DFT results

PBE0 gives tantalum nitride (Ta<sub>3</sub>N<sub>5</sub>) [#63] a computed lowest direct band-gap energy E<sub>dir</sub> of 3.093 eV. HSE06 hybrid DFT gives intermetallic NbAg<sub>4</sub> [#87] a volume per atom of 17 A^3/atom.